DFT (PBEsol) predicts that Cu5InGe (P4/mmm, #123) has a frequency of the lowest Γ-point optical mode (negative values denote imaginary frequencies) of 64.01 cm^-1.
GFN1-xTB (tight binding) gives SnGe3Si6 (Imm2) (-1.5% biaxial strain in the (100) plane) a frequency of the lowest Γ-point optical mode (negative values denote imaginary frequencies) of 35.07 cm^-1.
r2SCAN meta-GGA gives Mg5ZnTe6 (P-31m, #162) (-1% uniaxial strain along [0001]) a frequency of the lowest Γ-point optical mode (negative values denote imaginary frequencies) of 45.97 cm^-1.
DFT (PBEsol) predicts that chalcopyrite-type CuPN2 (-2.4% biaxial strain in the (110) plane) has a frequency of the lowest Γ-point optical mode (negative values denote imaginary frequencies) of 107.0 cm^-1, an average high-frequency dielectric constant of 6.841 and a direction-averaged n(0) of 2.615.
Stillinger-Weber (force field) predicts that CdHgZn2Se4 (Cm, #8) (-1% uniaxial strain along [100]) has a frequency of the lowest Γ-point optical mode (negative values denote imaginary frequencies) of 60.21 cm^-1.
DFT (PBEsol) gives SrFeRhP2 (I-4m2, #119) a frequency of the lowest Γ-point optical mode (negative values denote imaginary frequencies) of 107.9 cm^-1.
PET-MAD-S 1.6 (machine-learned potential) predicts that CaPbTe2 (P4/mmm) has a frequency of the lowest Γ-point optical mode (negative values denote imaginary frequencies) of 33.81 cm^-1.
HSE12 gives ScAg2Ga (P4/mmm, #123) a frequency of the lowest Γ-point optical mode (negative values denote imaginary frequencies) of 82.93 cm^-1.
SevenNet-l3i5 (machine-learned potential) gives Sr2CrO2Cl2 (I4/mmm, #139) (remark: not the ground state) a frequency of the lowest Γ-point optical mode (negative values denote imaginary frequencies) of 78.58 cm^-1.
DFT (PBEsol) gives InAl3Ga3P4Sb3 (Cm, #8) a frequency of the lowest Γ-point optical mode (negative values denote imaginary frequencies) of 28.65 cm^-1.
HSE06 hybrid DFT predicts that Ba2SrMn2O8 (R-3m, #166) (+1.5% biaxial strain in the (0001) plane, other dimensions held) has a frequency of the lowest Γ-point optical mode (negative values denote imaginary frequencies) of -48.38 cm^-1.
DFT (PBEsol) predicts that open-framework Si (Si24) (Cmcm) (+1.6% uniaxial strain along [010], other dimensions held) has a frequency of the lowest Γ-point optical mode (negative values denote imaginary frequencies) of 56.96 cm^-1.